AuWSe₃ (space group #2) was studied in r2SCAN+rVV10, where its heat of formation equals -0.36 eV atom⁻¹. Cr₂MoO₇ (space group #8) was studied in r2SCAN, where its mean atomic volume equals 11.8 Å³/atom. K₄HgCdAsP (space group #160) was studied in r2SCAN, where its density equals 3.55 g/cm3, its energy relative to competing phases equals 47 meV/atom and its cohesion energy equals 1.84 eV atom⁻¹. Ti2VTeSe4 (space group P63/mmc) was studied in r2SCAN+rVV10, where its heat of formation equals -0.94 eV atom⁻¹.